First-principles data

| Crystal | Symmetry | Case | Functional | Remark | Formation energy [eV] |
|---|---|---|---|---|---|
| Al4 As1 In2 Sb5 | P1 | neutral antimony-on-indium antisite defect (next to 1 As and 3 Sb), 24-atom cell, from the pure elements | DFT-r2SCAN | - | 1.6 |
| In8 P5 Sb3 | Cm | neutral lithium in an interstitial position, 32-atom cell, from the pure elements | TPSS | doubtful: it includes the strain energy of another functional's geometry | -0.3 |
| InGaB2As4 | P1 | neutral Ga-on-In antisite, 32-atom cell, from the pure elements | DFT (LDA) | doubtful: it includes the strain energy of another functional's geometry | -0.5 |
| Ge2 O8 Si1 Sn1 | Cmmm | neutral tin-on-germanium antisite defect, 24-atom cell, from the pure elements | DFT-PBEsol | - | 0.6 |